Simulation summary

[r2SCAN on r2SCAN+rVV10 geometries] bare monoclinic ZrO2(-111), Br atom (bonded to 2 Zr of the surface) of reacted Br2 (split into Br (on Zr) and Br (on O and Zr)), coverage 0.75 per nm² (remark: other products may be lower): initial-state Bader charge of Br (no core hole) = -0.65 e, Bader charge on core-ionised Br, counting the hole's positive charge = 0.04 e, Bader electron gain ΔN of the adsorbate in response to core ionization (overestimates the transferred charge) = 0.31
[DFT (r2SCAN)] cubic RuSi (Pm-3m), Br trapped at a vacancy of Si, Br coordinated by 8 Ru and 6 Si: Bader charge on Br = -0.28 e, Bader atomic volume of bromine = 14.2 Å³